DFT results

When an O vacancy (charge +1; the missing O was bonded to 3 In; nearest metals In at 1.8 Å, In at 2.0 Å, In at 2.2 Å, Zn at 3.2 Å and Zn at 3.4 Å) in a-InGaZnO4 (low density, 4.75 g/cc) is calculated with HSE06 on r2SCAN geometries (remark: not checked against measurements; a learned potential made the glass; this form is never the stable one in HSE06), the standard deviation σ of the entire In, Ga and H hyperfine pattern in ESR is 263.1 mT, the rms EPR linewidth ΔB_rms (whole pattern, In, Ga and H hyperfine structure, top-contributing nucleus left out) is 59.2 mT and the spin participation ratio (as a fraction of a cell of about 170 atoms) is 0.046.